At the transition-state theory on optB88-vdW//r2SCAN+rVV10 level, the reaction AlH3(NMe3) → AlH2(NMe3)* + H* (AlH3(NMe3) = trihydrido(trimethylamine)aluminium) at a full inhibitor layer of butanethiol (bound by BuSH → C4H9S* + ½ H2; 6.1 per nm²) on bare Cu(111) (1.48 nm² cell, gas at 10 Pa) (remark: not checked against measurements; a surface atom is drawn up, over an unknown barrier; from a constrained structure, not a true saddle; the final products' energy is unknown; with estimated vibrations) shows a common logarithm of the net per-site reaction rate in s⁻¹ at 150 °C, competition from other reactions ignored of -34.0, a common logarithm of the net per-site reaction rate in s⁻¹ at 250 °C, competition from other reactions ignored of -27.5 and a common logarithm of the net per-site reaction rate in s⁻¹ at 350 °C, competition from other reactions ignored of -23.1.
At the transition-state theory on rev-vdW-DF2//r2SCAN+rVV10 level, the reaction HfCpCl3 → Hf(C5H5)Cl2* + Cl* (HfCpCl3 = trichloro(cyclopentadienyl)hafnium) at a full inhibitor layer of butanethiol (bound by BuSH → C4H9S* + ½ H2; 6.1 per nm²), less one molecule per cell, on clean W(110) (at a gas pressure of 10 Pa, in a 1.48 nm² simulation cell) (remark: not checked against measurements; from a constrained structure, not a true saddle; the inhibitors move aside, over an unknown barrier; the product can fall back, so it assumes a further step that takes 1 s; the reference layer relaxed to a lower form; the top may be a constrained point on the way into the layer; with estimated vibrations) shows a common logarithm of the net per-site reaction rate in s⁻¹ at 150 °C, competition from other reactions ignored of -32.0, a common logarithm of the net per-site reaction rate in s⁻¹ at 250 °C, competition from other reactions ignored of -28.8 and a common logarithm of the net per-site reaction rate in s⁻¹ at 350 °C, competition from other reactions ignored of -26.5.
According to transition-state theory on rev-vdW-DF2//r2SCAN+rVV10, the reaction HfCl4 → HfCl3* + Cl* at a full inhibitor layer of pinacolborane (bound by HBpin + H* → BC6H12O2* + H2; 3.3 per nm²) on amorphous HfO2 film surface with an areal OH density of 6.7/nm² (at a gas pressure of 10 Pa, in a 1.19 nm² simulation cell) (remark: not checked against measurements; from a constrained structure, not a true saddle; one patch of a glass that a learned potential made; the final products' energy is unknown; the top may be a constrained point on the way into the layer; with estimated vibrations) has a common logarithm of the net per-site reaction rate in s⁻¹ at 150 °C, competition from other reactions ignored of -37.8, a common logarithm of the net per-site reaction rate in s⁻¹ at 250 °C, competition from other reactions ignored of -30.8 and a common logarithm of the net per-site reaction rate in s⁻¹ at 350 °C, competition from other reactions ignored of -26.0.
At the transition-state theory on r2SCAN+rVV10 level, the reaction MoO2Cl2 → MoO2Cl* + Cl* at a full inhibitor layer of aniline (bound by aniline → C6H6N* + ½ H2; 3.9 per nm²) on 0.50 ML O/Mo(110) in the (2×1) phase (3-fold hollow sites) (at a gas pressure of 10 Pa, in a 1.82 nm² simulation cell) (remark: not checked against measurements; from a constrained structure, not a true saddle; the inhibitors move aside, over an unknown barrier; the product can fall back, so it assumes a further step that takes 1 s; the top may be a constrained point on the way into the layer; with estimated vibrations) shows a common logarithm of the net per-site reaction rate in s⁻¹ at 250 °C, competition from other reactions ignored of -15.4, a common logarithm of the net per-site reaction rate in s⁻¹ at 400 °C, competition from other reactions ignored of -15.3 and a common logarithm of the net per-site reaction rate in s⁻¹ at 550 °C, competition from other reactions ignored of -15.1.
According to transition-state theory on rev-vdW-DF2//r2SCAN+rVV10, the reaction [C8H20NSi]* + HfCp(NMe2)3 → NMe2* + [C8H20NSi]Hf(C5H5)(NMe2)2* (HfCp(NMe2)3 = (cyclopentadienyl)tris(dimethylamido)hafnium) at a full inhibitor layer of butyl(dimethylamino)dimethylsilane (bound by SiMe2(nBu)(NMe2) → SiC8H20N* + ½ H2; 1.9 per nm²) on clean Ru(0001) (at a gas pressure of 10 Pa, in a 1.57 nm² simulation cell) (remark: not checked against measurements; from a constrained structure, not a true saddle; the final products' energy is unknown; with estimated vibrations) has a common logarithm of the net per-site reaction rate in s⁻¹ at 150 °C, competition from other reactions ignored of -34.1, a common logarithm of the net per-site reaction rate in s⁻¹ at 250 °C, competition from other reactions ignored of -28.9 and a common logarithm of the net per-site reaction rate in s⁻¹ at 350 °C, competition from other reactions ignored of -25.4.
According to transition-state theory on optB88-vdW//r2SCAN+rVV10, the reaction O-H* + HfCl4 → O-HfCl3* + HCl at a full inhibitor layer of 3-hexyne (bound by hexyne + H* → C6H11*; 3.1 per nm²), less one molecule per cell, on TiN(111), with a full layer of O in the places of the next N, and H on one O in three (1.62 nm² cell, gas at 10 Pa) (remark: not checked against measurements; the top may be a constrained point on the way into the layer; with estimated vibrations) has a common logarithm of the net per-site reaction rate in s⁻¹ at 150 °C, competition from other reactions ignored of -0.5, a common logarithm of the net per-site reaction rate in s⁻¹ at 250 °C, competition from other reactions ignored of -0.7 and a common logarithm of the net per-site reaction rate in s⁻¹ at 350 °C, competition from other reactions ignored of -0.9.
At the transition-state theory on optB88-vdW//r2SCAN+rVV10 level, the reaction Co(C5H5)(CO)* + H2 → CoH(C5H5)(CO)* + H* (with that H on an atom that held the fragment) on amorphous Si3N4 with 4.3 NH2 and 4.3 NH per nm², carrying the product of CoCp(CO)2 → Co(C5H5)(CO)* + CO (at a gas pressure of 10 Pa, in a 1.16 nm² simulation cell) (remark: not checked against measurements; a spin crossing wasn't calculated; from a constrained structure, not a true saddle; its edge-sharing tetrahedra may be unusually reactive; its electronic state is in doubt; one patch of a glass that a learned potential made; other bonds change too; the path runs on past a lower product; the precursor's own reaction is doubtful; the product can fall back, so it assumes a further step that takes 1 s; the slab has a lower form; with estimated vibrations) shows a common logarithm of the net per-site reaction rate in s⁻¹ at 150 °C, competition from other reactions ignored of -13.4, a common logarithm of the net per-site reaction rate in s⁻¹ at 250 °C, competition from other reactions ignored of -12.9, a common logarithm of the net per-site reaction rate in s⁻¹ at 350 °C, competition from other reactions ignored of -12.5 and a common logarithm of the net per-site reaction rate in s⁻¹ at 450 °C, competition from other reactions ignored of -12.3.
At the transition-state theory on rev-vdW-DF2//r2SCAN+rVV10 level, the reaction O-[C3H9Si]* + SiH2I2 → O-SiH2I* + [C3H9Si]I at a full inhibitor layer of (dimethylamino)trimethylsilane (bound by SiMe3(NMe2) + H* → SiC3H9* + C2H7N; 2.8 per nm²) on amorphous SiO2 film surface with an areal OH density of 4.1/nm² (at a gas pressure of 10 Pa, in a 1.45 nm² simulation cell) (remark: not checked against measurements; one patch of a glass that a learned potential made; the slab has a lower form; with estimated vibrations) shows a common logarithm of the net per-site reaction rate in s⁻¹ at 250 °C, competition from other reactions ignored of -19.6, a common logarithm of the net per-site reaction rate in s⁻¹ at 400 °C, competition from other reactions ignored of -15.5 and a common logarithm of the net per-site reaction rate in s⁻¹ at 550 °C, competition from other reactions ignored of -12.8.